| compound | space group | functional | energy of formation [eV/atom] |
|---|---|---|---|
| monoclinic ScBe2F7 | C2/c, No. 15 | PBE0 | -3.72 |
| Li2PdO3 | C2/m | r2SCAN | -1.44 |